Calculated properties

Formula & Case & Theory & Remark & Lowest-formation-energy charge state, EF at VBM of β-Ga₂O₃ [e] & Most stable charge state q with Fermi level at the conduction-band minimum of β-Ga₂O₃ [e] \\
\hline
an O vacancy near the interface of amorphous Al2O3 on β-Ga2O3(-201) & 6.0 Å into the β-Ga2O3 from interface 1, at a site bonded to 4 Ga & r2SCAN & one site in one model; shallow levels aren't counted & 2 & 0.00 \\